Simulation summary

Compound & Space group & Functional & G [GPa] & E-modulus [GPa] \\
\hline
La$_2$SnO$_2$S$_2$ & R$\bar{3}$m & r2SCAN & 44 & 112 \\
V$_3$SiC$_2$ & P6$_3$/mmc & r2SCAN & 134 & 338 \\
TlBaAl$_3$O$_6$ & P$\bar{4}$3m & r2SCAN & 33 & 73 \\
Mn$_5$Fe$_3$Si$_{16}$ & Cm & r2SCAN & 127 & 305 \\
WMoO$_3$ & R3c & r²SCAN+U & 44 & 122 \\
Sr2AgInP2H2 & Pccm & r2SCAN & 29 & 72 \\
Li$_6$Cd$_5$SnSb$_4$ & I$\bar{4}$ & r2SCAN & 26 & 64 \\
Ag2MgGeO4 & I-4 & r2SCAN & 12 & 35 \\
GeV(BO3)2 & R-3 & r²SCAN+U & 108 & 270 \\
WO2 & Fm-3m & r²SCAN+U & 189 & 471 \\
Bi$_2$Po$_3$ & R$\bar{3}$m & r²SCAN+rVV10 & 19 & 49 \\
dibarium titanate (Ba$_2$TiO$_4$) & P2$_1$/c & r²SCAN+U & 31 & 82 \\
Ti$_4$FeSb$_2$ & I4/mcm & r2SCAN & 63 & 155 \\
Fe2CoPt & P4/mmm & r2SCAN & 85 & 224 \\
Cs$_2$ZrTe$_3$ & P2$_1$/c & r2SCAN & 4 & 12 \\
Mn$_2$HF$_3$ & P$\bar{3}$m1 & r²SCAN+U & 30 & 77 \\
Hf$_3$Ti$_5$N$_{10}$ & C2/m & r2SCAN & 160 & 397 \\
LiMgAg$_6$ & Fm$\bar{3}$m & r2SCAN & 16 & 44 \\
ScGeSe & P4/nmm & PBEsol & 53 & 132 \\
SrRhGa$_4$Si$_2$ & P4/mmm & r2SCAN & 29 & 79 \\
Li8TaO6 & P-1 & r2SCAN & 65 & 162 \\
Au$_3$Sn$_2$ & R$\bar{3}$m & r²SCAN+rVV10 & 15 & 42 \\
CaBi2O4 & C2/m & r²SCAN+rVV10 & 32 & 81 \\
InGe$_2$S & P$\bar{3}$m1 & r²SCAN+rVV10 & 27 & 67 \\
SiB$_4$As$_3$ & P$\bar{4}$3m & r2SCAN & 102 & 245 \\
copper(II) tantalate (CuTa$_2$O$_6$) & P2$_1$/c & r²SCAN+U & 79 & 209 \\
AgBiP$_2$Se$_6$ & P312 & r2SCAN & 6 & 15 \\
AgZnAuSiTe4 & I-4 & r2SCAN & 19 & 51 \\
InAsS & Pnma & r²SCAN+rVV10 & 13 & 34 \\
Ba$_2$YVO$_6$ & Fm$\bar{3}$m & r2SCAN & 84 & 214 \\
In5Se2S4 & C2/m & PBEsol & 26 & 67 \\
Co$_4$Si$_7$P & P$\bar{4}$3m & r2SCAN & 77 & 204 \\